DFT results

1. Li2PdGe (space group F-43m): phonons alone in r²SCAN, at 300 K mean free path of conduction electrons at 300 K with the r2SCAN meta-GGA 8.4 nm
2. Sb4Te3 (space group R-3m): r²SCAN+rVV10 ΔH_f -0.09 eV per atom
3. Na2HfF6 (space group P-31m), gap: own, wavelength: 589, thickness: 500: r²SCAN with independent particles and r²SCAN's gap, where absorption reaches 1 per μm threshold energy hν for an absorption coefficient of 1 per micron 8.48 eV
4. PbPtF8 (space group C2): r2SCAN ΔH_f -1.72 eV per atom